First-principles data

| crystal | system | method | remark | result |
|---|---|---|---|---|
| Si(100)-(2×1), with one Cl on each dimer atom | etch step (*Ge)SiCl3 + Cl(g) → *Ge• + SiCl4(g) (Cl• breaking the last Si-Ge back bond, from the Si side; once the site has reacted with 2 Cl2; Ge in place of two of the site's Si neighbours), 1.18 nm² cell | transition-state theory on r2SCAN+rVV10 | this method missed its lab check on barriers; includes the strain of a crowded layer; semilocal DFT tends to lower or remove radicals' barriers | log10 of the rate constant of crossing the barrier in s⁻¹ (from the adsorbed state, 25 °C) 5.9; log10 of the rate constant of crossing the barrier in s⁻¹ (from the adsorbed state, 250 °C) 8.8; log10 of the rate constant of crossing the barrier in s⁻¹ (from the adsorbed state, 600 °C) 10.3 |
| OH-terminated amorphous SiO2 (4.1 OH/nm²) | reaction O-SiH(NMe2)2* → O-SiH(NMeCH2)* + HNMe2 (hydrogen transfer between ligands; following O-H* + SiH(NMe2)3 → O-SiH(NMe2)2* + HNMe2; the grafted Si is bonded to one O of the surface), 1.45 nm² surface cell | transition-state theory on r2SCAN+rVV10 | not checked against measurements; one patch of a glass that a learned potential made; the products lie above the transition state | log10 of the rate constant of crossing the barrier in s⁻¹ (100 °C) -19.5; log10 of the rate constant of crossing the barrier in s⁻¹ (200 °C) -12.5; log10 of the rate constant of crossing the barrier in s⁻¹ (300 °C) -8.0; log10 of the rate constant of crossing the barrier in s⁻¹ (400 °C) -4.8 |
| clean Si(001)-(2×1) surface | reaction SbH3(g) → SbH2* + H* (dissociative adsorption) at the two atoms of one dimer (bare Ge and bare Ge), 2.36 nm² surface cell | transition-state theory on r2SCAN+rVV10 | this method missed its lab check on barriers; a barrierless path may exist | log10 of the rate constant of crossing the barrier in s⁻¹ (from the adsorbed state, 800 °C) 9.6; log10 of the rate constant of crossing the barrier in s⁻¹ (from the adsorbed state, 1000 °C) 10.1 |